Computed values

Compound; Symmetry; Method; Computed band gap Eg [eV]; lab value
K2Sr2NCl3; R-3m, no. 166; HSE06; 2.5; -
BiAsO3; P-1; HSE06; 2.9; -
KPbPS4; Pnma, no. 62; HSE06; 3.2; -
Rb2KAs7; R3, no. 146; HSEsol; 2.1; -
PNCl2; Ama2, no. 40; HSE06; 5.3; -
YAuTe2; P-421m, no. 113; HSE06; 0.8; -
CsNi2OF5; I-4m2, no. 119; r²SCAN+U; 0.0; -
SrTiSiO5; C2/c, no. 15; r2SCAN; 3.3; -
Rb2Tl8S5; P1, no. 1; HSE06; 1.1; -
Li4CdSn2S7; Cc, no. 9; HSE06 with spin-orbit coupling; 3.2; band gap 2.59 eV (monoclinic)
Sr2NI; R-3m, no. 166; HSE06; 2.8; -
Cs2AsF5; Cm; HSE06; 6.2; -
GeICl2; C2/m, no. 12; HSE06; 3.1; -
LiBeAs; P63mc, no. 186; HSE06; 1.9; -
AgSbTeO6; P312, no. 149; HSE06; 1.9; -
antiperovskite Sc3InC; Pm-3m; PBE; 0.0; -